Simulation summary

crystal  space group  case  functional  remark  result
α-quartz silicon(IV) oxide  P3_221  Sn on the Si site adjacent to Li in an interstitial position, charge +1, atom: O with 1 Si at 1.63 Å, 1 Li at 1.96 Å and 1 Sn at 1.96 Å, 2.0 Å from the defect  HSE06 ΔSCF on r²SCAN geometries  such values missed their lab check  ΔEB(O 1s) relative to the perfect crystal 0.79 eV
bare (110)-oriented tungsten surface  -  O atom (in C2H4O; bonded to H and C, and to W of the surface) of reacted acetic acid (split into C2H4O (on W) and O (on W)), adsorbate coverage of 0.88 per nm²  r²SCAN ΔSCF on r²SCAN+rVV10 geometries  not checked against measurements; other products may be lower  O 1s CLS with the bare substrate's work function added, vs. gaseous AcOH (O site bonded to H and C) -2.37 eV; initial-state part of the O 1s shift (relative to O bonded to H and C in gaseous AcOH, after adding the adsorbate-free surface's work function) 1.44 eV; final-state (screening) part of the O 1s shift (relative to O bonded to H and C in gaseous AcOH, after adding the adsorbate-free surface's work function) -3.81 eV
amorphous phase of In-Ga-Zn-O with 1:4:1 cation stoichiometry  -  O atom (of those within 4 Å) whose 1s level changes most at an O vacancy (charge +2)  r²SCAN ΔSCF  not checked against measurements; a learned potential made the glass; without the cell's charged background, about 0.2 eV higher per unit of positive charge; some sites include a lasting rearrangement of the glass  site-averaged O 1s CLS (8 sites, site BE minus mean O BE in the defect-free film) 0.30 eV; ΔBE(O 1s) relative to the O mean in the defect-free film (min of 8 sites) -0.64 eV; highest O 1s core-level shift among 8 sites, relative to the mean O 1s binding energy of the defect-free film 1.24 eV
a-InGaZnO4 at a low density of 4.75 g/cm³  -  O atom (neighbours Ga at 1.86 Å (which has 3 O), Zn at 1.88 Å (4 O), In at 2.23 Å (6 O), Zn at 2.31 Å (5 O); 2.87 Å from the defect) at interstitial H (charge -1; as H on metal; nearest metals Ga at 1.6 Å, Zn at 2.4 Å, Ga at 3.3 Å, Zn at 3.4 Å and Zn at 3.5 Å)  r²SCAN ΔSCF  not checked against measurements; a learned potential made the glass; usually not the lowest form at this charge; without the cell's charged background, about 0.2 eV higher per unit of positive charge  core-electron binding energy shift ΔCEBE of O 1s from the O mean in the defect-free film -0.10 eV
clean Si-Co-Si trilayer-terminated CoSi2(111)  -  O atom (bonded to H, and to Si and Co of the surface) of intact adsorbed OH, adsorbate coverage of 0.91 per nm²  PBEsol ΔSCF on r²SCAN+rVV10 geometries  not checked against measurements  O 1s BE shift from O with 2 bonded H neighbors in H2O vapor (WF of the adsorbate-free surface added) -2.64 eV
α-aluminum(III) oxide  -  Mg on the Al site adjacent to a vacant O site, charge +1, atom: O with 3 Al at 1.80 to 1.95 Å and 1 Mg at 1.91 Å, 1.9 Å from the defect  r²SCAN ΔSCF  such values missed their lab check  ΔEB(O 1s) relative to the perfect crystal -0.17 eV; O 1s initial-state CLS vs. defect-free bulk -0.25 eV; ΔEB(O 1s) due to final-state effects (vs. the pristine host) 0.08 eV
amorphous In-Ga oxide (In:Ga = 3:1)  -  O atom (neighbours Ga at 1.86 Å (which has 4 O), In at 2.07 Å (5 O), In at 2.08 Å (5 O); 3.33 Å from the defect) at an O vacancy holding one H (charge +1; as H on metal; the missing O was bonded to 3 In and 1 Ga; nearest metals In at 2.1 Å, In at 2.4 Å, In at 2.5 Å, Ga at 3.2 Å and Ga at 3.4 Å)  LAK ΔSCF on r²SCAN geometries  not checked against measurements; a learned potential made the glass; includes a lasting rearrangement of the glass; without the cell's charged background, about 0.2 eV higher per unit of positive charge  core-electron binding energy shift ΔCEBE of O 1s from the O mean in the defect-free film 0.33 eV
amorphous ternary oxide containing indium and gallium in a mole ratio of 1 to 1  -  O atom (neighbours Ga at 1.84 Å (which has 4 O), Ga at 1.92 Å (4 O), In at 2.09 Å (5 O); 2.4 Å from the defect) at an O vacancy (charge +2; the missing O was bonded to 2 In and 1 Ga; nearest metals In at 2.2 Å, In at 2.2 Å, Ga at 2.3 Å, Ga at 3.5 Å and Ga at 3.5 Å)  LAK ΔSCF on r²SCAN geometries  not checked against measurements; a learned potential made the glass; without the cell's charged background, about 0.2 eV higher per unit of positive charge  core-electron binding energy shift ΔCEBE of O 1s from the O mean in the defect-free film 1.09 eV
cubic Y2O3  Ia-3  Si on Y's site next to interstitial O, charge -1, on the Y site with 6 O at 2.25 to 2.33 Å, atom: O with 1 Si at 1.63 Å and 3 Y at 2.28 to 2.30 Å, part of the defect  PBEsol ΔSCF on r²SCAN geometries  such values missed their lab check  ΔEB(O 1s) relative to the perfect crystal 0.59 eV
amorphous ternary oxide containing indium and zinc in a mole ratio of 1 to 2  -  O atom (neighbours Zn at 2.09 Å (which has 4 O), In at 2.12 Å (5 O), Zn at 2.12 Å (4 O), In at 2.14 Å (6 O); 2.45 Å from the defect) at an O vacancy holding one H (charge +1; as H on metal; the missing O was bonded to 1 In and 2 Zn; nearest metals Zn at 1.9 Å, In at 2.0 Å, Zn at 2.0 Å, In at 3.2 Å and Zn at 3.3 Å)  r²SCAN ΔSCF  not checked against measurements; a learned potential made the glass; without the cell's charged background, about 0.2 eV higher per unit of positive charge  core-electron binding energy shift ΔCEBE of O 1s from the O mean in the defect-free film 0.24 eV
CaF2  Fm-3m  O on F's site next to a vacancy of F, charge 0, atom: O with 4 Ca at 2.21 to 2.29 Å and 4 F at 2.85 Å, part of the defect  PBEsol ΔSCF on r²SCAN geometries  such values missed their lab check  O 1s core-level shift with respect to O_F in the -1 charge state 0.66 eV
HfZrO4  Pc  Al on Hf's site next to interstitial H, polar orthorhombic phase, Hf and Zr in alternate (001) planes, charge -2, atom: O with 1 Al at 2.00 Å, 2 Zr at 2.10 to 2.26 Å and 1 Hf at 2.39 Å, 2.0 Å from the defect  HSE06 ΔSCF on r²SCAN geometries  such values missed their lab check  O 1s binding energy shift with respect to the corresponding site in the pristine bulk -0.62 eV; O 1s XPS chemical shift vs. the mean of all oxygen sites in the defect-free crystal -0.37 eV
amorphous In-Ga oxide (In:Ga = 2:1)  -  O atom (neighbours Ga at 2.04 Å (which has 6 O), In at 2.12 Å (5 O), In at 2.19 Å (6 O), In at 2.26 Å (7 O)), defect-free, quenched sample 2  LAK ΔSCF on r²SCAN geometries  not checked against measurements; a learned potential made the glass  core-electron binding energy shift ΔCEBE of O 1s from the O mean in the defect-free film 0.48 eV
diamond cubic Si  Fd-3m  N on Si's site next to interstitial O, charge -1, atom: O with 2 Si at 1.62 to 1.64 Å, part of the defect  HSE06 ΔSCF on r²SCAN geometries  such values missed their lab check; one k-point can split like atoms by about 0.3 eV  O 1s binding energy minus that of interstitial oxygen in charge state 0 0.00 eV
Mo(110), with half a layer of O in threefold hollows (2×1)  -  O atom (bonded to C, and to 2 Mo of the surface) of intact adsorbed HCOOH, coverage 0.89 per nm²  r²SCAN ΔSCF on r²SCAN+rVV10 geometries  not checked against measurements; at best metastable, as a reacted form is lower  O 1s BE shift (after adding the work function of the surface without adsorbates, reference: O attached to C in HCOOH vapor) -0.88 eV; initial-state contribution to the O 1s core-level shift relative to O bonded to C in gas-phase HCOOH, with the work function of the adsorbate-free surface added 2.69 eV; O 1s final-state shift (screening part only) vs. C-bonded O in HCOOH(g), after adding the adsorbate-free surface work function -3.57 eV
bare (111)-oriented copper surface  -  O atom (in O3Ru; bonded to Ru) of the adsorbed product of the step RuO4 → RuO3* + O*, adsorbate coverage of 1.14 per nm²  RPBE ΔSCF on r²SCAN+rVV10 geometries  not checked against measurements; the product may have lower forms  O 1s BE shift (after adding the work function of the surface without adsorbates, reference: O attached to Ru in RuO4 vapor) -5.01 eV
NH2- and NH-covered beta-phase Si3N4(0001) (6.0 and 6.0 per nm², respectively)  -  O atom (in a molecule with no bond to the surface; bonded to H and C; donating an H bond to N) of intact adsorbed HCOOH, adsorbate coverage of 0.67 per nm²  PBEsol ΔSCF on r²SCAN+rVV10 geometries  not checked against measurements  BE(O 1s) − BE(O 1s of O bonded to H and C in gaseous HCOOH) -3.68 eV
HfO2/SiO2/strained-Si0.75Ge0.25(001) stack (Si in-plane lattice parameter)  -  O atom (bonded to 2 Si at 1.61 to 1.64 Å with an angle of 139°; 3.5 Å from the defect's centre; 0.8 Å into the amorphous SiO2 from the Si0.75Ge0.25/SiO2 interface at the channel's lower face) at a Si dangling bond (backed by two Ge and one Si) (charge 0; spin moment 1 μB; 0.6 Å into the Si0.75Ge0.25 from the Si0.75Ge0.25/SiO2 interface at the channel's lower face) in a stack  HSE06 ΔSCF  atoms' shifts narrowly missed their lab check; one small model of the interface; the alloy is an ordered stand-in; the mean of any spin-split line  EB(O 1s, with defect) − EB(O 1s, same atom without defect) -0.06 eV
(001)Si/SiO2 structure (model no. 2)  -  O atom (bonded to 2 Si at 1.65 to 1.75 Å with an angle of 142°; 2.5 Å from the defect's centre; 2.1 Å into the Si from the interface) at a regular Si-Si bond with added H (charge -1; 1.6 Å into the Si from the interface) in a stack  HSE06 ΔSCF  atoms' shifts narrowly missed their lab check; one small model of the interface  EB(O 1s, with defect) − EB(O 1s, same atom without defect) -1.22 eV
SiO2 on Si0.75Ge0.25(110) strained to Si  -  O atom (bonded to 2 Si at 1.61 to 1.62 Å with an angle of 153°; 2.5 Å from the defect's centre; 4.9 Å into the amorphous SiO2 from the interface) at an O vacancy (charge 0; 5.5 Å into the amorphous SiO2 from the interface) in a stack  PBEsol ΔSCF on HSE06 geometries  atoms' shifts narrowly missed their lab check; one small model of the interface  O 1s binding energy shift relative to the average inside the defect-free amorphous SiO2 -0.10 eV; initial-state term of the O 1s XPS chemical shift, measured from the mean peak position within the amorphous SiO2 layer of the model without the defect 0.08 eV; ΔBE(O 1s), final-state component, w.r.t. avg. BE inside defect-free a-SiO2 -0.18 eV
TiN(001)–amorphous HfO2–TiN(001) junction with O added at an areal density of 5.2 nm⁻²  -  O atom (bonded to 3 Hf at 2.13 to 2.18 Å and 1 La at 3.04 Å; bonded to the added La; 4.8 Å into the amorphous HfO2 from the electrode's outer plane) at La on Hf's site (2.9 Å into the amorphous HfO2 from the electrode's outer plane) in a stack  LAK ΔSCF on r²SCAN geometries  atoms' shifts narrowly missed their lab check; one small model of the interface; the stack has a lower, rebuilt form; includes a wider rearrangement of the stack; atoms move off their sites  EB(O 1s, with defect) − EB(O 1s, same atom without defect) 0.65 eV
amorphous In-Ga-Zn oxide (In:Ga:Zn = 1:2:1)  -  O atom (of a hydroxyl; neighbours Ga at 1.90 Å (which has 4 O), Ga at 1.97 Å (5 O); H at 0.971 Å; 0.97 Å from the defect) at interstitial H (charge +1; as a hydroxyl; nearest metals Ga at 2.4 Å, Ga at 2.4 Å, Zn at 2.4 Å, Ga at 2.7 Å and Zn at 2.8 Å)  HSE06 ΔSCF on r²SCAN geometries  a learned potential made the glass; without the cell's charged background, about 0.2 eV higher per unit of positive charge  core-electron binding energy shift ΔCEBE of O 1s from the O mean in the defect-free film 2.02 eV
c-diindium trioxide  -  Si on the In site adjacent to Si on the In site, charge +2, on the In site with 6 O at 2.13 to 2.23 Å, atom: O with 1 Si at 1.69 Å and 2 In at 2.35 to 2.48 Å, 1.7 Å from the defect  PBEsol ΔSCF on r²SCAN geometries  such values missed their lab check  ΔEB(O 1s) relative to the perfect crystal 1.02 eV
bare Ge(100) slab with p(2×2) dimer buckling  -  O atom (bonded to H and C; donating an H bond to O) of intact adsorbed acetylacetone (enol), adsorbate coverage of 0.78 per nm²  PBEsol ΔSCF on r²SCAN+rVV10 geometries  not checked against measurements  core-level O 1s binding-energy shift (relative to O bonded to H and C in gaseous Hacac) -1.95 eV